DFT results

According to r2SCAN+rVV10, a free-standing (001) film of 6 cation layers cut from polar orthorhombic (Pca21) ZrO2 (polar axis c, 1×2 cell, with 2 × (OH⁻ added on the positive face and H⁺ added on the negative face), doped with 1 Be for Zr and 1 O vacancy per 53 Å² cell, dopants in the outermost cation layer at the polarization's negative face) (remark: not checked against measurements) has an effective coordination number averaged over Be sites of 2.9, an average Be bond length of 1.539 Å, a mean QTAIM charge of Be of 1.72 e, a smallest separation between beryllium and a vacant oxygen site of 2.23 Å and an avg. bond-vector change (far from dopants) of 0.01 Å.
According to r2SCAN+rVV10, a free-standing (101) film of 6 cation layers cut from anatase (I41/amd) TiO2 (2×1 cell, bare, doped with 1 Be for Ti and 1 O vacancy per 39 Å² cell, dopants in the middle layers) (remark: not checked against measurements) has an effective coordination number averaged over Be sites of 3.9, an average Be bond length of 1.668 Å, a mean QTAIM charge of Be of 1.75 e, a smallest separation between beryllium and a vacant oxygen site of 2.45 Å and an avg. bond-vector change (far from dopants) of 0.03 Å.